{"formula": "Sc5Rh", "sg": "C2/m", "case": "(20-1) surface, ending in Sc over Sc and Rh", "xc": "r2SCAN", "work function [eV]": 3.05}